Calculated properties

calcium vanadium oxide CaV2O5 (No. 59), selenium-for-vanadium substitution, substituted fraction x = 1/8; GGA-PBEsol; substitution energy: 5.79 eV
ordered Hf0.8Zr0.2C (No. 139), (110) face, 6.9 Å thick layer; HSE12s; density of states N(E) averaged over approximately EF ± 0.2 eV: 0.085 states/eV per atom